Calculations on the (010) surface of NbO$_4$Ti in #30 (4.7-Å-thick slab) with DFT (PBEsol) yield an electron work function of 4.40 eV.